Computed values

According to GGA-PBEsol, La2Au (013) [Pnma] has a surface energy σ of 0.96 J m⁻².
According to r²SCAN, NaSr3Mn4O12 (11-21) [P-3m1] has a surface energy σ of 0.94 J m⁻².
At the r²SCAN+rVV10 level, the (131) surface of Cs5RbPtTe2 [Amm2] shows a surface energy σ of 0.31 J m⁻².
At the r²SCAN level, Sr5CaCu12Si6Se24 (130) [C2] (remark: perhaps lowered by a distortion) shows a surface energy σ of 0.39 J m⁻².
At the r²SCAN level, Ba4B11O20F (001) [Cmc21] (remark: perhaps lowered by a distortion) shows a surface energy σ of 1.08 J m⁻².
At the GGA-PBEsol level, BeAl2C2 (102) [I-42d] shows a surface energy σ of 2.21 J m⁻².
According to r²SCAN, Be2Ge2SbAs3 (11-2) [C2] (remark: may be polar) has a surface energy σ of 0.87 J m⁻².
At the r²SCAN level, Fe3GaSi2 (11-21) [P6/mmm] shows a surface energy σ of 2.12 J m⁻².